HfS2 (P-3m1) with Br on 2.08% of the S sites (6.2×10²⁰ cm⁻³) (bulk layered crystal, periodic array of neutral dopants, at the undoped r2SCAN+rVV10 lattice, no spin-orbit coupling) was studied in LAK on r2SCAN+rVV10 geometries (remark: not checked against measurements), where its EF relative to the CB edge (undoped host, equal number of excess electrons, jellium countercharge) equals 0.108 eV. the reaction Ta(NH3)Cp2* → Ta(NH2)Cp2* + H* on N-terminated ε-TaN(10-11) was studied in harmonic transition-state theory on RPBE//rev-vdW-DF2, where its log10(kf/s⁻¹) at 200 °C equals 4.7, its log10(kf/s⁻¹) at 300 °C equals 6.1, its log10(kf/s⁻¹) at 400 °C equals 7.1 and its log10 of the site-normalized backward rate constant in s⁻¹ at unit coverages, 300 °C equals -10.4. Within HSE06 on r2SCAN geometries, the nearest metal to an H on metal at an O vacancy holding two H (charge 0) in amorphous In-Ga-Zn-O (In:Ga:Zn = 10:1:1) (remark: such values missed their lab check, which had only other elements; a learned potential made the glass; some sites include a lasting rearrangement of the glass) is found to have an absolute value of C_Q(¹¹⁵In), averaged over 10 In-occupied sites of 221 MHz, a lowest absolute value of C_Q(¹¹⁵In) across 10 sites occupied by indium of 82 MHz, a ¹¹⁵In nuclear quadrupole coupling constant C_Q (absolute value, maximum over 10 indium sites) of 410 MHz, a 1σ variation over 10 In sites in the unsigned ¹¹⁵In NMR quadrupolar coupling C_Q of 100 MHz, a mean magnitude of the nuclear quadrupole coupling constant C_Q of ¹¹⁵In over the 3 sites bonded to 4 O and 1 H of 292 MHz and a mean magnitude of the nuclear quadrupole coupling constant C_Q of ¹¹⁵In over the 5 sites bonded to 5 O and 1 H of 191 MHz. the reaction Ir(CH2CHCHCH2)(Cp)* → Ir(cyclo[CCHCHCHCH])(CH2CHCHCH2)* + H* on Ir(111) precovered with 5.6 NH per nm² (1.61 nm² cell) was studied in RPBE//rev-vdW-DF2 (remark: the layer has a lower arrangement that the search missed; counts from the reactant's rearranged layer; the top may be too high, as its layer is in a higher form than the reactant's; the search may have missed a lower arrangement of the layer; any barrier to entering the layer is left out), where its Ea,app (from the gas-phase reactant) equals 1.36 eV. Within rev-vdW-DF2, the Al(CH3)2* fragmentation step giving Al(CH3)* + CH3* on a RuAl(110) slab with an Al/Ru mixed termination (remark: this method missed its lab check; no saddle, as the path falls straight to the products) is found to have a top of the proposed energy profile, referenced to the adsorbed reactant of 0.00 eV. Within r2SCAN+rVV10, initially bare Rh(100), after adsorbing 3.5 Cl per nm² (1.15 nm² cell) (remark: from a provisional projection; its electronic state is in doubt) is found to have an average Cl–Rh ICOHP of added Cl bonded to 4 Rh of -1.49 eV and a mean ICOBI per Cl–Rh bond, added Cl with 4 Rh neighbors of 0.21. a ferroelectric o-phase (Pca21) ZrO2 (001) layer between two grounded W (110) contacts (8 cation planes thick, bcc W strained to fit the film, abrupt single-domain model, polarization counted from cubic fluorite, with 1/2 O added for each outermost cation at its top interface) was studied in TASK on r2SCAN+rVV10 geometries (remark: not checked against measurements), where its difference in average electron barrier height of the two interfaces (polarization up minus down) equals -0.35 eV. An O atom (bonded to 1 In and 2 Ga; 2.72 Å from the defect) at interstitial H (charge -1; as H on metal; nearest metals Ga at 1.6 Å, In at 2.3 Å, Ga at 3.0 Å, In at 3.1 Å and Ga at 3.2 Å) in a-InGaO (In:Ga = 1:5) was studied in HSE06 on r2SCAN geometries (remark: such values missed their lab check; a learned potential made the glass; usually not the lowest form at this charge), where its ¹⁷O quadrupole coupling constant (C_Q) equals 5.96 MHz. Mo migration by the vacancy mechanism in IrSi [Pnma] (on Ir's site, paired with a vacancy of Ir, axes b < a < c, rich limits set by the pure elements or spontaneous vacancies, ignoring other compounds) was studied in RPBE on r2SCAN geometries (remark: the same calculation in r2SCAN missed its lab check; an upper bound; diffusion in real samples may be far faster), where its diffusion activation energy at the equilibrium vacancy concentration under Ir-rich conditions equals 4.11 eV and its diffusion activation energy at the equilibrium vacancy concentration under Si-rich conditions equals 2.78 eV. Within BEEF-vdW on rev-vdW-DF2 geometries, an ordered monolayer of the amine C10H6F17N (R-NH2 → RNH2*, R = 1H,1H,2H,2H-perfluorodecyl) on bare Au(111) (3.43 molecules per nm², 1 per cell) (remark: not checked against measurements; without the herringbone reconstruction) is found to have a SAM formation energy per molecule vs the unfunctionalized surface and gas-phase precursor (negative if exothermic) of -1.08 eV and a work function of the bare surface of 5.37 eV. Within LDA on r2SCAN+rVV10 geometries, a free-standing (001) slab of monoclinic (P21/c) ZrO2 with 6 cation layers (2×1 cell with bare faces: 1 Be substituted for Zr, 1 V_O, 54 Å² cell, dopant layer = 2nd cation layer from the surface) (remark: not checked against measurements) is found to have a solution energy per Be from wurtzite-type (B4) BeO, precipitating monoclinic ZrO2 of 1.888 eV per Be and a doping-induced change in the vacuum level difference (dopant-side surface minus opposite surface) of -0.05 eV. the decomposition of SiCl2* to SiCl* + Cl* over silicon-terminated Mo3Si(110) with preadsorbed carbon (8.9 atoms/nm²) (supercell area of 1.35 nm²) was studied in optB88-vdW//rev-vdW-DF2 (remark: the same calculation in rev-vdW-DF2 missed its lab check on clean surfaces' barriers; the saddle has no imaginary mode on a rigid slab; the surface itself rearranges; may include a further rebuilding of the surface), where its ΔΔE_TS (covered − clean, each vs. gas phase) equals 0.32 eV. Within HISS, N on O's site next to interstitial H in β-Ga2O3 [C2/m] (on the O site with 3 Ga neighbours at a mean 1.87 Å, net spin 1 μB at charge +1 and 0 μB at charge 0, in a metastable form at charge 0) (remark: one charge is never the lowest (negative U); the host also self-traps holes; such barriers missed their lab check, and real ones can be far lower) is found to have a hole capture barrier Eb (classical, CCD, initial charge state q = 0) of 1.10 eV and a nonradiative hole capture barrier in the Marcus approximation, charge state 0 before capture of 0.96 eV. Within PBEsol ΔSCF on r2SCAN geometries, the Sr_Zr-N_O associate in monoclinic zirconium(IV) oxide (charge -1, on the O site with 3 Zr at 2.05 to 2.16 Å, atom: Sr with 6 O at 2.29 to 2.64 Å and 1 N at 2.68 Å, part of the defect) (remark: such values missed their lab check, which had only other elements) is found to have a Sr 3d XPS chemical shift vs. Sr on the Zr site (q = -2) of 1.19 eV. an O vacancy with added H near the interface of Al2O3 on As-terminated In0.5Ga0.5As(001) (1.8 Å into the amorphous Al2O3 from interface 1, the upper As-terminated (001) face of In0.5Ga0.5As against Al2O3) was studied in HSE06 hybrid DFT (remark: one site in one model; not checked against measurements), where its hydrogen binding energy relative to the interstitial 5.0 Å inside amorphous Al2O3, with the Fermi level at the In0.5Ga0.5As valence band maximum (positive if bound) equals 1.29 eV, its binding energy of H referenced to interstitial H (5.0 Å into the amorphous Al2O3), Fermi energy at mid-gap of In0.5Ga0.5As, positive = bound equals 0.77 eV and its H binding energy (positive if bound) relative to interstitial H 5.0 Å into amorphous Al2O3, Fermi level at the CBM of In0.5Ga0.5As equals 0.25 eV. Within PBE0-D3(BJ)/SMD//B3LYP-D4, H2O2 cleavage of the Ga-N bond in GaF2(H2O)-NHGa(OH)2(H2O), a cluster model of GaN, in aqueous solution, with the O-O bond of H2O2 left intact (with 3 extra explicit water molecules and 1 M etchant, route where the new group first attaches to the metal) (remark: this method missed its lab check; the metal has fewer neighbors than in many solids, so may react far more easily than its film; the metal may hold too few waters; ωB97M-V's barriers on metals are below measured ones; forms with a further bridge, which can be much lower, were left out) is found to have a Gibbs free energy barrier at 25 °C (largest rise from the reactants or any preceding minimum) of 75.0 kJ mol⁻¹ and a log10 of the Eyring rate constant per bond (s⁻¹) at 25 °C and 1 M etchant of -0.3.